Calculated properties

Task: estimate the r2SCAN-D4/SMD//B3LYP-D4 result for the aqueous-phase reaction of H2O with Si(OH)3-SiH3 (Si cluster model) that breaks the Si-Si bond (associative mechanism, in pure water, 4 extra water molecules treated explicitly) (remark: this method missed its lab check; in ωB97M-V/SMD it lies below a neighboring minimum, so is no barrier from that side).
Answer: Gibbs energy of activation Δ‡G for TS1 measured from the isolated reactants (formation of the Si-O bond, 25 °C) 51.2 kJ/mol

Q: What does scalar-relativistic r2SCAN give for a free pair of neutral scandium and molybdenum atoms (lowest-energy state found, separate α and β spatial orbitals)?
A: The expectation value of S² at a separation of 2 Å is 4.05.